First-principles data

Compound  Case  Method  Remark  Core-level Ru 3d5/2 binding energy (from the Fermi level, calibrated to one measured line) [eV]  Core-level Ru 3d5/2 binding-energy shift (relative to the substrate's own line) [eV]
(2×2)-O/Ru(0001) (0.25 ML, hcp hollow)  surface Ru atom (bonded to O and 9 Ru, and to C of the adsorbate; 1.0 Å below the adsorbate-free surface's top heavy atom) beside the adsorbed product of the step Ru(EtCp)2 → C14H17Ru* + H* (Ru(EtCp)2 dissociates at a C-H bond of an ethyl's CH3), 0.99 nm⁻² coverage  PBEsol ΔSCF on r2SCAN+rVV10 geometries  its lab check passed, but had no case like this; the product may have lower forms  280.18  0.18